Calculated properties

cubic diamond (carbon), pair made of a germanium substitutional and an oxygen substitutional, charge +2, atom: Ge with 3 C at 1.76 Å and 1 O at 1.82 Å, part of the defect / HSE06 ΔSCF on r2SCAN geometries (remark: such values missed their lab check; one k-point can split like atoms by about 0.3 eV) / Ge 2p core-level binding energy shift relative to substitutional Ge on the C site in charge state 0: 3.09 eV
zinc-blende SiGe, silicon-site cobalt, an ordered alloy, charge -1, spin 1, about Cs symmetry, nucleus: Ge with 3 Si at 2.39 to 2.41 Å and 1 Co at 2.41 Å, 2.41 Å from the atom with the most spin / HSE06 (remark: rough, as it's sensitive to the k-mesh; the isotropic part lacks core polarization) / a_iso(⁷³Ge): 20.9 MHz / b(⁷³Ge) (hyperfine tensor with A∥ = a + 2b): 6.12 MHz
gaseous YCl2(NMe2), name: dichloro(dimethylamido)yttrium / ωB97X-D3(BJ) / energy of zero-point vibrations: 2.277 eV
gallium(III) nitride, pair made of gallium-site beryllium and gallium-site zinc, net spin 1 μB at charge +1 and 0 μB at charge 0 / HSE06 (remark: one charge is never the lowest (negative U); such energies were too low in their lab check) / vertical photoluminescence energy for electron capture at charge +1: 1.49 eV / vertical photoionisation energy for hole release from charge state +1: 1.72 eV
a-In-Zn-O (cation ratio In:Zn = 2:1), O atom (bonded to 2 In and 1 Zn; to 3 In and 1 Zn without the defect; 3.93 Å from the defect) at interstitial H (charge -1; as a hydroxyl; nearest metals In at 2.4 Å, In at 2.6 Å, Zn at 2.7 Å, Zn at 2.7 Å and In at 2.8 Å) / r2SCAN (remark: not checked against measurements; a learned potential made the glass; it may ionize in a larger cell; metals trap two of the electrons, and in HSE06 such forms are almost never as stable as charge +1; without the cell's charged background, about 0.2 eV higher per unit of positive charge; with the core hole its sign may differ) / O 1s binding energy shift without final-state effects, relative to the O average in the defect-free film: -0.38 eV / change in the atom's initial-state O 1s binding energy on introducing the defect: -0.50 eV
zinc blende AlN with Ca on 25% of the cation sites and Sn on 25% of the cation sites, stress-free, one quasi-random Al24Ca12Sn12N48 cell / r2SCAN+rVV10 / effective coordination number of nitrogen: 3.3 / mean bond length of nitrogen atoms: 1.983 Å
zinc(II) oxide, zinc-site manganese, neutral, 5 unpaired electrons, averaged over directions / PBEsol (partly with r2SCAN force constants) + T-matrix and Boltzmann transport (remark: the same calculation in r2SCAN missed its lab check; leaves out scattering by the defect's spin or reorientation) / kL (300 K, defect conc. 1e17 cm⁻³): 46.4 W/(m K) / kL (300 K, defect conc. 1e18 cm⁻³): 46.3 W/(m K) / κ_lat(300 K) at a defect concentration of 1×10¹⁹ cm⁻³: 45.9 W/(m K) / κL at 300 K with 1 × 10²⁰ defects/cm³: 42.0 W/(m K) / κph (T = 300 K, n_def = 1 × 10²¹ cm⁻³): 27.9 W/(m K)
m-zirconium oxide, zirconium-site gallium, net spin 1 μB at charge 0 and 0 μB at charge -1 / DD-r2SCAN (remark: the same atoms are lower as another defect) / ε(0/-1) − Ev: 1.27 eV / Ec − ε(0/-1): 4.74 eV
a-SiO₂ surface at a coverage of 4.1 OH/nm², band of the Si-O stretch of O bonded to Hf and Si (the higher in wavenumber of 2 such; one mode per cell) at the reacting site after the step (O)2Hf(NEtMe)2* + H2O → (O)2Hf(NEtMe)(OH)* + HNEtMe (earlier: Hf(NEtMe)4 binds at O-H and loses NEtMe as HNEtMe, then the grafted group loses NEtMe as HNEtMe to another O-H), 1.5 nm² cell / rev-vdW-DF2 (remark: not checked against measurements; one small patch, and a learned potential made the glass; the product may have lower forms) / IIR per cell (E ⊥ surface): 160 km/mol
HfSe₂-supported HfSSe layer (S-Hf-Se bottom to top) in AbC AbC registry, sites lettered from the bottom, anions in capitals, strained to a common lattice / rev-vdW-DF2 (remark: not checked against measurements) / VBM relative to the vacuum level above: -5.593 eV / conduction band edge Ec relative to the vacuum level on the upper side: -5.243 eV
single H atom inserted into amorphous W₄N, mean over cells / r2SCAN on a learned potential's geometries (remark: a learned potential made the glass) / mean hop length along the easiest endless path: 1.4 Å
bare Ru(0001), surface Ru atom (bonded to 9 Ru, and to 2 C of the adsorbate; 0.1 Å above the adsorbate-free surface's top heavy atom) beside reacted Ru(EtCp)2 (rearranged), coverage 0.99 per nm² / r2SCAN+rVV10 (remark: other products may be lower) / minimum Ru–Ru bond length: 2.61 Å / largest bonded Ru–Ru distance: 2.78 Å / min. Ru-C bond length (C in adsorbate): 2.26 Å / longest Ru–C(ads) bond length: 2.30 Å
monoclinic HfO2 [P21/c], Nb on Hf's site next to a vacancy of O, in its lowest form at each charge / r2SCAN (remark: the supercell may bias an open shell's anisotropy; not checked against measurements) / minimum eigenvalue of the elastic dipole tensor P(q = -1), electron chemical potential at the VBM (positive for a defect that expands the host): -1.7 eV / median eigenvalue of Pij for q = -1 and EF = Ev (positive = lattice expansion): -1.0 eV / maximum principal elastic dipole, charge -1, EF − E_VBM = 0 (positive for expansion): 4.0 eV
hydroxylated α-Al2O3(1-102), with 4.1 terminal OH and 4.1 bridging OH per nm², after adsorbing 6.6 HF per nm², 1.22 nm² cell / r2SCAN+rVV10 (remark: a rebuilt layer, which a real surface needn't reach; the starting surface has a lower form) / mean net atomic charge (Bader) before modification, surface Al that gains 1 added F neighbours: 2.59 e / post-modification mean Bader charge of surface Al bound to 1 added F: 2.61 e / mean Al–O back-bond length before modification, for back bonds that stay intact, surface Al bonded to 1 of the added F: 1.889 Å / mean Al–O back-bond length after modification, intact back bonds of surface Al bonded to 1 added F: 1.916 Å
interstitial H near the HfO₂–InP(001) interface (In-terminated InP), 0.5 Å into the amorphous HfO2 from interface 2, the lower cation-terminated (001) face of InP against HfO2, bonded to 1 H at charge +1, bonded to 1 Hf + 1 In at charge -1, Fermi level at the VBM of InP, against H2 molecules / r2SCAN (remark: one site in one model; the defect moves or rebonds away from this site; a charge may be bound only by the small cell; not checked against measurements) / formation energy, charge state 0: 0.16 eV
amorphous SiOCN containing 11 atomic percent hydrogen (modeled as Si₄₀O₄₀N₁₈C₁₀H₁₄), reaction Si-O + HBr → Si-Br + H-O of one molecule with one Si-O bond, mean over 3 typical bonds / rev-vdW-DF2 on r2SCAN+rVV10 geometries (remark: barely checked against measurements; the glass is a bond-switching model; probably about 0.2 eV too low, to judge by coupled cluster on molecules; many such bonds gave no path; at some sites the attacked bond doesn't fully break; at some sites the search may have missed a lower form; at some sites a higher saddle may lie on the way) / transition-state energy relative to the gas-phase molecule and pristine glass: 2.08 eV / activation energy Ea from the lowest-energy pre-reaction state at the bond: 2.06 eV
amorphous oxide with a metal composition of In:Ga:Zn = 3:1:2, O atom (bonded to 1 In, 1 Ga and 2 Zn; 2.90 Å from the defect) at an O vacancy holding two H (charge 0; as two H on metals; the missing O was bonded to 1 In and 2 Zn; nearest metals Zn at 2.0 Å, In at 2.0 Å, Zn at 2.3 Å, In at 3.2 Å and Ga at 3.5 Å) / r2SCAN (remark: such values missed their lab check; a learned potential made the glass; the sign means little, as η is near 1) / NQCC C_Q for ¹⁷O: -1.77 MHz / EFG asymmetry parameter η: 0.97
RhAl [Pm-3m], I trapped at a vacancy of Rh, I next to 8 Al and 6 Rh / RPBE on rescaled r2SCAN geometries (remark: not checked against measurements; the small cell strains the interstitial, raising its energy) / ZPE-uncorrected E_bind(I_i–vacancy) with attraction taken as positive: 5.75 eV / Eb(I–vacancy) for interstitial I (positive = bound, incl. r²SCAN ZPE): 5.77 eV
a-In-Ga-O (cation ratio In:Ga = 2:1), O atom (neighbours Ga at 1.84 Å (which has 5 O), In at 2.06 Å (7 O), In at 2.13 Å (6 O)), defect-free, quenched sample 2, 1 eV broadening, energy scale calibrated to ZnO's measured peak / r2SCAN with half a core hole (remark: not checked against measurements; a learned potential made the glass) / oxygen K-edge photoabsorption cross section at peak 1 of 3: 0.87 Mb / absolute height of the 2nd of 3 peaks in the oxygen K-edge absorption spectrum: 0.86 Mb / absolute height of the 3rd of 3 oxygen K-edge absorption peaks: 0.92 Mb
diamond cubic Si [Fd-3m], Au on Si's site next to interstitial Li, in its lowest form at each charge / DD-r2SCAN (remark: the spin is unsure) / ε(0/-1) − Ev: 0.74 eV / pressure coefficient of ε(0/-1) − EV: -2 meV/GPa / shift per unit pressure of the (0/-1) trap depth measured from the conduction band edge, EC − ET: -15 meV/GPa
β-Ga2O3 [C2/m], Br on O's site, threefold (two octahedral Ga neighbors) O site, charge +1, no free-carrier scattering, 1e20 defects/cm³, averaged over directions / HSE06 (partly with r2SCAN force constants) + T-matrix and Boltzmann transport (remark: the same calculation in r2SCAN missed its lab check on dopants that give free carriers; the defect's scattering is probably a little low) / κph at T = 200 K: 20.7 W/(m K) / κph at T = 400 K: 10.2 W/(m K) / κph at T = 600 K: 6.93 W/(m K)
amorphous In-Ga oxide (In:Ga = 1:2), In atom (bonded to 6 O; to 5 O without the defect; 2.01 Å from the defect) at an O vacancy with two H 3.5 and 4.1 Å away (charge 0; as two H on metals; the missing O was bonded to 1 In and 2 Ga; the metals nearest to the vacant site are Ga at 2.0 Å, In at 2.0 Å, Ga at 2.3 Å, In at 3.0 Å and In at 3.5 Å) / LAK on r2SCAN geometries (remark: such values missed their lab check, which had only other elements; a learned potential made the glass) / ¹¹⁵In quadrupolar coupling constant C_Q: -257 MHz
rutile stannic oxide [#136], tin-site silver, net spin 0 μB at charge +1 and 1 μB at charge 0 / DD-r2SCAN / total mass-weighted distortion ΔQ (+1/0): 1.56 amu^½ Å / maximum atomic displacement between charge states +1 and 0: 0.17 Å
Si-Si bond cleavage in Si(SiH₃)F₂-SiH₃ (a cluster model of silicon) by OH⁻ in aqueous solution, 6 further explicit waters, etchant at 1 mol/L, associative path / PBE0-D3(BJ)/SMD//B3LYP-D4 (remark: this method missed its lab check; the vibrations don't confirm a saddle) / largest free energy barrier at 25 °C measured from the reactants or any preceding minimum: 37.2 kJ mol⁻¹ / log₁₀(k_TST/s⁻¹) per bond (25 °C, [etchant] = 1 M): 6.3